Calculated properties

[r2SCAN+rVV10 on rescaled rev-vdW-DF2 geometries] inward diffusion of N at the Si/Ti-terminated C54-TiSi2(131) surface, axes a < b < c, 1.4 N atoms/nm², from its most stable site up to 2.15 Å deep to that 2.15 to 4.3 Å deep (remark: not checked against measurements; not the effective barrier, as the route passes a lower minimum that would trap the atom): saddle-point energy relative to the initial site, ZPE not included = 1.39 eV
[RPBE on rescaled rev-vdW-DF2 geometries] inward hopping of O at the Ir (111) facet, 15.5 O/nm² adlayer (9/cell), weakest-bound atom, subsurface ≤ 2.15 Å deep → 2.15–4.3 Å deep, most stable site of each range, rest on the surface (remark: not checked against measurements; metastable, as a structure with a displaced host atom lies lower; a lower route may have been missed; the saddle leads to a state with a displaced host atom; not the effective barrier, as the route passes a lower minimum that would trap the atom): saddle-point energy relative to the initial site, ZPE not included = 2.87 eV
[rev-vdW-DF2] outward diffusion of S at the Si-terminated CoSi2(111) surface, 2.0 S atoms/nm², from its most stable site up to 2.58 Å deep to that on the surface (remark: not checked against measurements; the thin clean slab is slightly more stable with its upper planes slid; metastable, as a structure with a displaced host atom lies over 1 eV lower; a lower route may have been missed; the saddle leads to a state with a displaced host atom; not the effective barrier, as the route passes a lower minimum that would trap the atom): saddle-point energy relative to the initial site, ZPE not included = 0.08 eV